First-principles data

Within LDA, the Bi<sub>Te</sub> defect in MoSeTe (P-6m2, no. 187) (1 out of 8) (remark: doubtful: it includes the strain energy of another functional's geometry) is found to have a ΔE<sub>sub</sub> of 1.29 eV. The neutral V<sub>Ge</sub> defect (site 3 of 5) in ordered Sn<sub>0.1</sub>Si<sub>0.4</sub>Ge<sub>0.5</sub> (Cm, no. 8) (30-site supercell, all Δμ = 0 relative to the elemental phases) was studied in PBEsol, where its defect formation enthalpy ΔH<sub>f</sub> equals 1.28 eV. Ba<sub>4</sub>Zn<sub>2</sub>BiSb<sub>3</sub> (Cm, no. 8) was studied in PBE, where its enthalpy of formation equals -0.84 eV atom⁻¹. W_Te⁰ (next to 3 W) in hexagonal NbWTe₄ (P6̄m2, no. 187) (24-atom supercell) was studied in LDA, where its D(E) averaged from about 0.4 eV below to about 0.4 eV above E<sub>F</sub> equals 0.597 states/eV per atom. Within r²SCAN+SOC, the InPb<sub>4</sub>Te<sub>5</sub> (100) surface (I4/mmm, no. 139) (6.8 Å thick film) (remark: doubtful) is found to have a D(E) averaged from about 0.2 eV below to about 0.2 eV above E<sub>F</sub> of 0.307 states/eV per atom. The (100) surface of LaZnSbO (P4/nmm) (4.2 Å film) was studied in PET-OMat-S+D3(BJ) (machine-learned potential), where its surface energy σ equals 0.81 J/m2. Within PBEsol, K<sub>5</sub>CuSb<sub>2</sub> (R-3m, no. 166) is found to have a V/N of 34.9 Å3/atom. Within PBEsol, BaSr2ZrTi2O9 (P-3m1) is found to have an enthalpy of formation of -3.30 eV atom⁻¹. Within HSE06, the rock-salt lead sulfide (001) surface (5.9 Å thick film) is found to have a calculated VBM–CBM gap of 2.17 eV. In the lab, bulk PbS (Fm-3m) shows a band gap of 0.39 eV (300 K). the L10 PdPt (110) surface (5.8 Å thick film) was studied in r²SCAN, where its mean nearest-neighbour (NN) spacing equals 2.718 Å, its slab thickness d between the centres of the outermost atoms equals 4.050 Å and its shortest nearest-neighbor distance equals 2.686 Å. Within PET-OMAD-S (machine-learned potential), TiVRuC (P-3m1, no. 164) is found to have a bulk modulus B<sub>0</sub> of 238 GPa. the AgAl (11-20) surface (P-6m2, no. 187) (10.2 Å thick film) was studied in PBEsol, where its surface energy σ equals 1.06 J/m2. Within PBEsol, Ga<sub>2</sub>Al<sub>3</sub>As<sub>3</sub>Sb<sub>2</sub> (Cm, no. 8) is found to have a calculated gap between the highest occupied and lowest unoccupied levels of 0.000 eV. the CdHgZnTe<sub>3</sub> (010) surface (Imm2, no. 44) (6.7 Å thick film) was studied in PBE, where its conduction band minimum below the vacuum level equals 3.77 eV. Within HSE06@PBE, molybdenite (molybdenum disulfide) (P6<sub>3</sub>/mmc, no. 194) (+1.5% biaxial strain in the (0001) plane) is found to have a calculated largest energy gap near the Fermi level of 1.247 eV and a calculated gap between the highest occupied and lowest unoccupied levels of 1.247 eV. Within PBE+D3(BJ), Li2Al2SiGe3O12 (P1) (remark: doubtful: it includes the strain energy of another functional's geometry) is found to have an enthalpy of formation of -2.25 eV atom⁻¹.